First-principles data

formula  method  remark  result
TiW (111) [bcc (111)] on InSe (0001) (P6$_3$/mmc)  r²SCAN+rVV10  this method failed a lab check: work of separation  work per unit area to separate the interface into two free surfaces 2.63 J/m2
AgInSe$_2$ (101) on AgAlTe$_2$ (101), fit 2  r²SCAN+rVV10  -  reversible work per unit area to separate the interface into two free surfaces 0.97 J/m2; closest approach of atoms across the junction 2.40 Å; interfacial dipole 0.00 eV